Computed values

scandium indium aluminum nitride Sc3In3AlN7 (R3m, no. 160), neutral missing nitrogen atom (site 3 of 7), 42-atom cell, chemical potentials of the pure elements by PBEsol → formation enthalpy 4.13 eV
Mg3AgIn12 (P4/mmm), neutral Ag-on-Mg antisite (site 2 of 2), 32-atom cell, from the pure elements by PBEsol → formation enthalpy 0.49 eV